First-principles data

At the HSE06 level, Ba9 Se1 Te2 in #12 shows a calculated band gap of 0.0 eV.